ScHfRuCu in F-43m by HSE06 (remark: without LO-TO splitting) => highest phonon wavenumber at q = 0 (without LO–TO splitting) 245 cm⁻¹